We ran r²SCAN on hafnium oxide (HfO₂) (Pmn2₁) (shear strain of +3.38% between the [100] and [010] directions) and found that its total energy per atom referenced to zero strain is 3.614 meV/atom and its τ_shear is 3.050 GPa.